DFT results

Task: estimate the r2SCAN+rVV10 result for rhombohedral Cs6WCl12 (R-3, #148).
Answer: volume 43.8 A^3/atom

Q: What does r2SCAN give for monoclinic RbK2ZrF7 (Cm, #8)?
A: The volume is 18.3 A^3/atom.

Q: What does r2SCAN give for tetragonal ScPd2Si2 (I4/mmm, #139)?
A: The volume is 16.0 A^3/atom.

Task: estimate the r2SCAN+rVV10 result for orthorhombic K2TlCaBr5 (Cmc21, #36).
Answer: volume 35.5 A^3/atom

Q: What does r2SCAN give for Ca5Mg4In4 (I4/m)?
A: The volume is 28.7 A^3/atom.

Task: estimate the r2SCAN+U result for triclinic Ra2Fe(HP2O7)(P2O7) (P1, #1).
Answer: volume 13.4 A^3/atom

Task: estimate the r2SCAN+rVV10 result for triclinic Sb2Se (P1, #1).
Answer: volume 31.6 A^3/atom

Q: What does r2SCAN+U give for trigonal Rb3Ce(AsO4)2 (P-3m1, #164)?
A: The volume is 18.1 A^3/atom.